{"compound": "Ca3Se2S", "space_group": "P-3m1", "method": "r2SCAN+rVV10", "F_vib including zero-point energy at 50 K [meV/atom]": 31, "F_vib including zero-point energy at 100 K [meV/atom]": 28, "F_vib including zero-point energy at 200 K [meV/atom]": 11, "F_vib including zero-point energy at 298 K [meV/atom]": -17, "F_vib including zero-point energy at 600 K [meV/atom]": -147, "F_vib including zero-point energy at 1000 K [meV/atom]": -378}
{"compound": "ordered Cd0.5Zn0.5O", "space_group": "P-4m2", "method": "r²SCAN", "F_vib including zero-point energy at 50 K [meV/atom]": 52, "F_vib including zero-point energy at 100 K [meV/atom]": 49, "F_vib including zero-point energy at 200 K [meV/atom]": 35, "F_vib including zero-point energy at 298 K [meV/atom]": 13, "F_vib including zero-point energy at 600 K [meV/atom]": -95, "F_vib including zero-point energy at 1000 K [meV/atom]": -294}
{"compound": "Zr2TlC MAX phase", "method": "r²SCAN", "F_vib including zero-point energy at 50 K [meV/atom]": 46, "F_vib including zero-point energy at 100 K [meV/atom]": 42, "F_vib including zero-point energy at 200 K [meV/atom]": 26, "F_vib including zero-point energy at 298 K [meV/atom]": 0.0, "F_vib including zero-point energy at 600 K [meV/atom]": -119, "F_vib including zero-point energy at 1000 K [meV/atom]": -334}
{"compound": "Zn4B6O12S", "space_group": "I-43m", "method": "r²SCAN", "F_vib including zero-point energy at 50 K [meV/atom]": 107, "F_vib including zero-point energy at 100 K [meV/atom]": 106, "F_vib including zero-point energy at 200 K [meV/atom]": 101, "F_vib including zero-point energy at 298 K [meV/atom]": 91, "F_vib including zero-point energy at 600 K [meV/atom]": 32, "F_vib including zero-point energy at 1000 K [meV/atom]": -95}
{"compound": "ZrPdSi", "space_group": "Pnma", "method": "r²SCAN", "F_vib including zero-point energy at 50 K [meV/atom]": 39, "F_vib including zero-point energy at 100 K [meV/atom]": 37, "F_vib including zero-point energy at 200 K [meV/atom]": 23, "F_vib including zero-point energy at 298 K [meV/atom]": -2, "F_vib including zero-point energy at 600 K [meV/atom]": -118, "F_vib including zero-point energy at 1000 K [meV/atom]": -331}
{"compound": "Zr2NiP2", "space_group": "P63/mmc", "method": "r²SCAN", "F_vib including zero-point energy at 50 K [meV/atom]": 45, "F_vib including zero-point energy at 100 K [meV/atom]": 43, "F_vib including zero-point energy at 200 K [meV/atom]": 30, "F_vib including zero-point energy at 298 K [meV/atom]": 9, "F_vib including zero-point energy at 600 K [meV/atom]": -99, "F_vib including zero-point energy at 1000 K [meV/atom]": -300}
{"compound": "RbYS4", "space_group": "P4/nbm", "method": "r²SCAN", "F_vib including zero-point energy at 50 K [meV/atom]": 36, "F_vib including zero-point energy at 100 K [meV/atom]": 32, "F_vib including zero-point energy at 200 K [meV/atom]": 14, "F_vib including zero-point energy at 298 K [meV/atom]": -14, "F_vib including zero-point energy at 600 K [meV/atom]": -143, "F_vib including zero-point energy at 1000 K [meV/atom]": -372}
{"compound": "CrGeS3", "space_group": "P21/m", "method": "r2SCAN+rVV10", "F_vib including zero-point energy at 50 K [meV/atom]": 42, "F_vib including zero-point energy at 100 K [meV/atom]": 40, "F_vib including zero-point energy at 200 K [meV/atom]": 27, "F_vib including zero-point energy at 298 K [meV/atom]": 4, "F_vib including zero-point energy at 600 K [meV/atom]": -107, "F_vib including zero-point energy at 1000 K [meV/atom]": -314}
{"compound": "Nb2B3", "space_group": "Cmcm", "method": "r²SCAN", "F_vib including zero-point energy at 50 K [meV/atom]": 83, "F_vib including zero-point energy at 100 K [meV/atom]": 82, "F_vib including zero-point energy at 200 K [meV/atom]": 77, "F_vib including zero-point energy at 298 K [meV/atom]": 66, "F_vib including zero-point energy at 600 K [meV/atom]": -1, "F_vib including zero-point energy at 1000 K [meV/atom]": -142}
{"compound": "TaSbO5", "space_group": "C2/c", "method": "r²SCAN", "F_vib including zero-point energy at 50 K [meV/atom]": 74, "F_vib including zero-point energy at 100 K [meV/atom]": 73, "F_vib including zero-point energy at 200 K [meV/atom]": 64, "F_vib including zero-point energy at 298 K [meV/atom]": 49, "F_vib including zero-point energy at 600 K [meV/atom]": -33, "F_vib including zero-point energy at 1000 K [meV/atom]": -195}
{"compound": "MnP2S6", "space_group": "C2", "method": "r2SCAN+rVV10", "F_vib including zero-point energy at 50 K [meV/atom]": 52, "F_vib including zero-point energy at 100 K [meV/atom]": 49, "F_vib including zero-point energy at 200 K [meV/atom]": 37, "F_vib including zero-point energy at 298 K [meV/atom]": 16, "F_vib including zero-point energy at 600 K [meV/atom]": -88, "F_vib including zero-point energy at 1000 K [meV/atom]": -283}
{"compound": "Rb3Li2GaMo4O16", "space_group": "I-42d", "method": "r²SCAN", "F_vib including zero-point energy at 50 K [meV/atom]": 66, "F_vib including zero-point energy at 100 K [meV/atom]": 62, "F_vib including zero-point energy at 200 K [meV/atom]": 47, "F_vib including zero-point energy at 298 K [meV/atom]": 24, "F_vib including zero-point energy at 600 K [meV/atom]": -82, "F_vib including zero-point energy at 1000 K [meV/atom]": -277}
{"compound": "Cu2GaAlS4", "space_group": "I-4", "method": "r²SCAN", "F_vib including zero-point energy at 50 K [meV/atom]": 43, "F_vib including zero-point energy at 100 K [meV/atom]": 40, "F_vib including zero-point energy at 200 K [meV/atom]": 25, "F_vib including zero-point energy at 298 K [meV/atom]": 1, "F_vib including zero-point energy at 600 K [meV/atom]": -114, "F_vib including zero-point energy at 1000 K [meV/atom]": -325}
{"compound": "Ca5Al2P6", "space_group": "Pbam", "method": "r²SCAN", "F_vib including zero-point energy at 50 K [meV/atom]": 42, "F_vib including zero-point energy at 100 K [meV/atom]": 40, "F_vib including zero-point energy at 200 K [meV/atom]": 27, "F_vib including zero-point energy at 298 K [meV/atom]": 5, "F_vib including zero-point energy at 600 K [meV/atom]": -105, "F_vib including zero-point energy at 1000 K [meV/atom]": -310}
{"compound": "SrNiPuO6", "space_group": "C2/c", "method": "r2SCAN+U", "F_vib including zero-point energy at 50 K [meV/atom]": 61, "F_vib including zero-point energy at 100 K [meV/atom]": 59, "F_vib including zero-point energy at 200 K [meV/atom]": 48, "F_vib including zero-point energy at 298 K [meV/atom]": 30, "F_vib including zero-point energy at 600 K [meV/atom]": -64, "F_vib including zero-point energy at 1000 K [meV/atom]": -245}
{"compound": "Nd3RuO7", "space_group": "Amm2", "method": "r²SCAN", "F_vib including zero-point energy at 50 K [meV/atom]": 58, "F_vib including zero-point energy at 100 K [meV/atom]": 56, "F_vib including zero-point energy at 200 K [meV/atom]": 45, "F_vib including zero-point energy at 298 K [meV/atom]": 26, "F_vib including zero-point energy at 600 K [meV/atom]": -71, "F_vib including zero-point energy at 1000 K [meV/atom]": -255}